Calculated properties

## wurtzite GaN, pair made of a B dopant on a Ga site and a Sc dopant on a Ga site, charge +1, spin 1/2, about Cs symmetry, nucleus: N with 4 Ga at 1.93 to 1.96 Å, 2.98 Å from the atom with the most spin, mean of 2 alike
DD-PBE0 on HSE06 geometries results
a_iso(¹⁴N): 3.54 MHz
nitrogen-14 anisotropic hyperfine parameter (A∥ − a)/2: 2.79 MHz
¹⁴N quadrupole coupling constant e²qQ/h: 0.18 MHz
net spin within the atom's Voronoi cell: 0.049 electrons

## gallium zinc oxide (amorphous, 1 Ga per 1 Zn), O atom (bonded to 2 Ga and 1 Zn at 1.84 to 2.04 Å), pristine structure from quench run 3
DFT (r2SCAN) results
remark: such values missed their lab check; a learned potential made the glass
¹⁷O C_Q: 5.49 MHz
η (EFG): 0.68

## a Si vacancy with added 3 H near the interface of HfO2 on Si(001), 3.1 Å into the Si from interface 1, the upper (001) face of Si against HfO2
hybrid DFT (HSE06) results
remark: one site in one model; includes a wider rearrangement of the stack; the carrier is trapped on other atoms nearby; not checked against measurements
total energy gain from adding 3 free H atoms, charge state +1 throughout: 7.96 eV

## rock-salt AlN co-doped with 12.5 at.% Li and 25 at.% Hf (cation basis), zero external stress, random alloy modelled by one Al30Hf12Li6N48 SQS
r2SCAN+rVV10 results
cell volume per cation: 18.97 Å^3

## V_O–H complex near the m-HfO2(001)/a-SiO2 interface, located in the monoclinic-phase HfO2, 1.5 Å off interface #1
hybrid DFT (HSE06) results
remark: one site in one model; shallow levels aren't counted; the passivant doesn't stay bonded at the defect; the defect moves or rebonds away from this site; includes a wider rearrangement of the stack; its depth differs with its charge
lowest-formation-energy charge state at the VBM of monoclinic HfO2: 3 e
charge state of lowest formation energy, Fermi level at the CBM of monoclinic HfO2: -1 e

## α-cristobalite SiO2(101) surface with 4.9 single silanol groups/nm², reaction O-Zr(NEtMe)3* → O-ZrH(NEtMe)2* + MeN=CHMe (β-hydride elimination; following O-H* + Zr(NEtMe)4 → O-Zr(NEtMe)3* + HNEtMe; the grafted Zr is bonded to one O and one OH of the surface), 1.63 nm² surface cell
transition-state theory on RPBE//r2SCAN+rVV10 results
remark: not checked against measurements
common logarithm of the barrier-crossing rate coefficient in s⁻¹ at 100 °C: -5.7
common logarithm of the barrier-crossing rate coefficient in s⁻¹ at 200 °C: -1.9
common logarithm of the barrier-crossing rate coefficient in s⁻¹ at 300 °C: 0.7
common logarithm of the barrier-crossing rate coefficient in s⁻¹ at 400 °C: 2.5

## HfZrO4 in Pc, No. 7, pair made of a Si dopant on a Hf site and a Ta dopant on a Hf site, polar orthorhombic phase, Hf and Zr in alternate (001) planes, charge 0, spin 1/2, about C1 symmetry, nucleus: Zr with 7 O at 2.06 to 2.26 Å, 3.35 Å from the atom with the most spin
hybrid DFT (HSE06) results
remark: hardly checked against measurements for such a metal; this charge is never the stable one; the isotropic part is numerically unsure by about 3 MHz; the isotropic part lacks core polarization
⁹¹Zr principal hyperfine coupling constant of smallest magnitude: -6.86 MHz
⁹¹Zr principal hyperfine coupling constant of intermediate magnitude: -8.31 MHz
⁹¹Zr hyperfine interaction tensor eigenvalue of greatest magnitude: -9.89 MHz

## bare (111)-oriented Ir, band of the antisymmetric deformation of CH3 bonded to N (mixed with the umbrella of CH3 bonded to N; the higher in wavenumber of 2 such; 16 modes per cell) at the reacting site after the step Ti(NMe2)4 → Ti(NMe2)3* + NMe2*, 1.0 nm² supercell
r2SCAN+rVV10 results
remark: such values missed their lab check in r2SCAN+rVV10; the product may have lower forms
intensity-weighted mean harmonic frequency: 1473 cm^-1
vibrational wavenumber in the harmonic approximation with hydrogen exchanged for deuterium: 1059 cm^-1

## tetragonal SrTiO3, Cd dopant on a Ti site, charge -2, atom: Sr with 12 O at 2.59 to 2.98 Å, 3.4 Å from the defect
r2SCAN ΔSCF results
remark: such values missed their lab check, which had only other elements
Sr 3d XPS chemical shift relative to the defect-free host: 0.15 eV
initial-state contribution to the Sr 3d core-level shift relative to the perfect crystal: 0.16 eV
ΔEB(Sr 3d) due to final-state effects (vs. the pristine host): -0.01 eV

## alpha-Al2O3 in R-3c, No. 167, pair made of a Ge dopant on an Al site and an Y dopant on an Al site, lowest-energy configuration for each charge state
hybrid DFT (HSE06) results
remark: not checked against measurements
min eig(Pij), elastic dipole tensor, q = +1, EF − E_VBM = 0 (positive for expansion): 19.8 eV
middle of the three eigenvalues of the elastic dipole P, charge state q = +1, Fermi level pinned at the VBM, P > 0 for expansion: 24.0 eV
largest principal value of the elastic dipole tensor in charge state +1 with the Fermi level at the VBM (positive for lattice expansion): 24.0 eV

## gaseous Sn(hmds)2, name: bis(bis(trimethylsilyl)amido)tin
G0W0@ωB97X-D3(BJ)//ωB97X-D3(BJ) results
remark: not checked against measurements
EB of occupied level 8 (numbered from the HOMO, degenerate levels grouped): 11.3 eV
EB of occupied level 9 (numbered from the HOMO, degenerate levels grouped): 11.6 eV
EB of occupied level 10 (numbered from the HOMO, degenerate levels grouped): 12.0 eV
EB of occupied level 11 (numbered from the HOMO, degenerate levels grouped): 13.3 eV
EB of occupied level 12 (numbered from the HOMO, degenerate levels grouped): 13.5 eV
EB of occupied level 13 (numbered from the HOMO, degenerate levels grouped): 14.0 eV

## La-doped polar orthorhombic (Pca2_1) HfO2 with La on 6.25% of cation sites, compensating vacancies on 1.56% and uncompensated vacancies on 1.56% of the O sites, no applied stress, one quasirandom Hf30La2O62 supercell, single-domain homogeneous reversal, Pbcm-mediated, O crossing from one side of the cation planes to the other
r2SCAN+rVV10 results
remark: an electronic state is unsure
average anion displacement relative to the cations: 0.675 Å
path-averaged Z* per anion: -2.26 e

## Sb2Te3, Te recoil, quintuple-layer tetradymite, 6 bonded Sb, 140 atoms at 0 K with the r2SCAN+rVV10 lattice, PKA direction roughly 3° from [11-20], 45° from pointing at a bonded neighbour, its line passing 0.2 Å from the Te atom 4.3 Å ahead, a single 22.6 eV recoil event
r2SCAN molecular dynamics results
remark: may depend on the cell's size, as an interstitial ended nearer an image of its vacancy
number of Sb lattice sites left unoccupied: 0.00
number of Te lattice sites left unoccupied: 1
residual misplaced atom count (interstitial, shifted or anti-site): 2
number of atoms relocated to another lattice site of their own species: 2
distance between the initial and final positions of the primary knock-on atom (PKA): 4.2 Å

## bare Ru(0001), band of the antisymmetric C-H stretch of CH2 bonded to C and three Ru (one mode per cell) at the reacting site after the step ZnEt2 → ZnEt* + Et*, 1.0 nm² cell
rev-vdW-DF2 results
remark: not checked against measurements; the product may have lower forms
absolute IR intensity A per cell (E-field perpendicular to the surface): 0.2 km/mol

## amorphous In-Ga-Zn oxide (In:Ga:Zn = 5:1:6), O atom (bonded to 3 In; 2.35 Å from the defect) at interstitial H (charge -1; as a hydroxyl; nearest metals Zn at 2.4 Å, Zn at 2.4 Å, In at 2.6 Å, In at 2.7 Å and Ga at 3.1 Å)
DFT (r2SCAN) results
remark: such values missed their lab check; a learned potential made the glass; it may ionize in a larger cell; metals trap two of the electrons, and in HSE06 such forms are almost never as stable as charge +1
¹⁷O C_Q: 4.58 MHz
η (EFG): 0.70

## gallium zinc oxide (amorphous, 2 Ga per 1 Zn), O atom (neighbours Ga at 1.85 Å (which has 4 O), Ga at 1.91 Å (5 O), Ga at 2.00 Å (4 O); 2.62 Å from the defect) at interstitial H (charge -1; as H on metal; nearest metals Ga at 1.6 Å, Ga at 2.5 Å, Ga at 2.9 Å, Ga at 3.0 Å and Ga at 3.2 Å)
DFT (r2SCAN) results
remark: such values missed their lab check; a learned potential made the glass; usually not the lowest form at this charge; the sign means little, as η is near 1
¹⁷O C_Q: 4.65 MHz
η (EFG): 1

## tetragonal InAlP2 in P-4m2, No. 115, Cl dopant on a P site
DD-RSH-CAM results
(0/2+) charge transition level above the VBM: 1.33 eV
(0/2+) charge transition level below the CBM: 1.05 eV

## polar Pca2_1 Hf0.5Zr0.5O2(001) slab between the Ti faces of two TiN(111) electrodes shorted together, 8 cation planes thick, ordered alloy, rock-salt TiN strained to fit the film, abrupt single-domain model, polarization counted from cubic fluorite, with Pt in place of the metal of the electrode's first plane at its top interface
r2SCAN+rVV10 results
remark: not checked against measurements; an electrode reconstructed; such voltages were far off in lab checks, mostly with the wrong sign
built-in voltage Vbi (top minus bottom electron barrier, D = 0): 1.97 V

## monoclinic HfO2 in P21/c, Si on Hf's site next to interstitial Cu, charge 0, spin 1/2, about C1 symmetry, nucleus: O with 1 Cu at 2.02 Å and 3 Hf at 2.13 to 2.22 Å, 2.02 Å from the atom with the most spin
PBEsol on HSE06 geometries results
¹⁷O isotropic hyperfine coupling constant: -34.3 MHz
A_dip(¹⁷O) (A∥ = A_iso + 2A_dip): -8.35 MHz
¹⁷O quadrupolar coupling constant CQ: -1.56 MHz
net spin within the atom's Voronoi cell: 0.057 electrons

## amorphous Si3N4 with one added Sb atom, lowest-energy site per supercell, averaged over supercells
DD-PBE0 on r2SCAN geometries results
remark: not checked against measurements; a learned potential made the glass; the guest binds to a flaw of the glass in some cells; charge or spin leaves the guest in some cells
(-/0) charge transition level above the VBM: 2.71 eV

## substitutional Nb at the Al site 2.2 Å below the Al/Rh-terminated RhAl(110) surface
r2SCAN+rVV10 on rescaled rev-vdW-DF2 geometries results
remark: the same calculation in rev-vdW-DF2 missed its lab check on pure metals
E_f(Nb_Al) with respect to solid Nb and Al: 1.41 eV
ΔE_seg (this site minus the equivalent site at 4.3 Å depth): -0.54 eV

## InSb (F-43m) with Te on 1.56% of the Sb sites (2.3×10²⁰ cm⁻³), periodic array of neutral dopants, at the undoped r2SCAN+rVV10 lattice, no spin-orbit coupling
LAK on r2SCAN geometries results
remark: the same calculation in HSE06 missed its lab check; the sampled k-points may miss some valleys
optical band gap widening (undoped host, same electron concentration, jellium background): 0.806 eV
electron optical effective mass (undoped host, same electron concentration, jellium background): 0.165 m0
unscreened plasma energy ħω_p of the undoped host at the same electron density in jellium: 1.37 eV

## bare MgO(100), ordered monolayer of the thiol C8H18S (R-SH → RS* + H*, R = octyl, H* on a surface anion)
rev-vdW-DF2 results
remark: not checked against measurements; a small difference, which magnifies errors; at one density or more, protons moved, so the layer isn't quite the equation's product
differential reaction energy per molecule from 3.25 to 3.79 molecules/nm² (negative = favorable): -0.7 eV
differential reaction energy per molecule from 3.79 to 4.55 molecules/nm² (negative = favorable): -1.7 eV

## the reaction Al(Cp)* → Al* + (Cp)* on Al/Ru-terminated RuAl(110)
harmonic transition-state theory on rev-vdW-DF2 results
remark: this method missed its lab check on barriers; an adsorbate's ring lies on the surface, and has nearly left its metal
log10 of the rate constant of the forward reaction in s⁻¹ at 200 °C: 10.8
log10 of the rate constant of the forward reaction in s⁻¹ at 300 °C: 11.3
log10 of the rate constant of the forward reaction in s⁻¹ at 400 °C: 11.7